DFT results

Task: estimate the DFT (r2SCAN) result for 2H-AgInO2 (P63/mmc).
Answer: Δa/a<sub>0</sub> in percent at a ΔV/V<sub>0</sub> of 1% 0.43 and relative change in cell parameter c (%) for a relative volume change of 1% 0.15